DFT results

1. 3C-SiC (space group F-43m), interstitial H, 3C polytype, charge 0, spin 1/2, about Cs symmetry, nucleus: Si with 1 H at 1.66 Å and 3 C at 1.82 Å, with the most spin: PBEsol on HSE06 geometries (remark: this charge is never the stable one; the cell is far too small for this state) net spin on the atom (in its Voronoi cell) 0.090 electrons
2. diamond cubic Si (space group Fd-3m), H–Fe complex (H(i)–Fe(i)), charge +2, spin 3/2, about Cs symmetry, nucleus: Si with 4 Si at 2.35 to 2.41 Å and 1 Fe at 2.77 Å, 2.77 Å from the atom with the most spin, mean of 2 alike: DD-PBE0 on HSE06 geometries net spin on the atom (in its Voronoi cell) -0.002 electrons